compound; symmetry; functional; result
PdAsS; Pca21; GGA-PBEsol; "calculated density 6.82 g/cm^3; density of states at the Fermi energy 0.57 per eV per atom"
monoclinic Nd2ReOs3B4; C2, no. 5; r²SCAN; "calculated density 11.92 g/cm^3; decomposition energy ΔEd (compound minus competing phases) 52 meV/atom; density of states at the Fermi energy 0.64 per eV per atom"